RbCsO (space group F-43m) | AFQMC on cohesion (with the RPA's size correction) | cohesive energy by AFQMC 2.51 eV per atom | share of the cohesive energy that comes from correlation 68 %
LiMnAs (space group P-62m) | r2SCAN | energy of formation -0.61 eV/atom
NiV2Sb6 (space group I4/m) | r2SCAN | net moment 0.00 μB/atom
TiFeCo3Ge2 (space group R3m) | r2SCAN | net moment 0.71 μB/atom
BiLaS3 (space group Pnma) | DD-r2SCANH with spin-orbit coupling | theoretical band gap 1.78 eV
MnSb2 (space group P43212) | r2SCAN+rVV10 | energy of formation 0.08 eV/atom
BiBr3 (space group P6_3/m) | r2SCAN+D4 | energy of formation -0.77 eV/atom; vs experiment: BiBr3 (P21/c): formation enthalpy = -276.1 kJ/mol (298 K)
WPaTlO6 (space group Ima2) | r2SCAN | net moment 0.00 μB/atom